Formula & System & Functional & Remark & Quadrupole coupling C_Q of ⁷¹Ga [MHz] \\
\hline
InGaZnO$_4$ (amorphous, low density, 4.75 g/cm³) & Ga atom (bonded to 5 O at 1.90 to 1.99 Å), non-defective cell, melt-quench realization 5 & LAK on r²SCAN geometries & such values missed their lab check; a learned potential made the glass & 11.4 \\